First-principles data

crystal & system & functional & remark & d_1,2 (cation layers numbered from the surface, mean of both surfaces) [Å] & d_2,3 (cation layers numbered from the surface, mean of both surfaces) [Å] \\
\hline
unsupported (101) nanosheet comprising 5 cationic layers of t-HfO$_2$ (P42/nmc) & top and bottom surfaces each with 1 HF added per 45 Å², Miller indices of the 3.6 × 3.6 × 5.2 Å cell & r2SCAN+rVV10 & not checked against measurements & 2.907 & 2.927 \\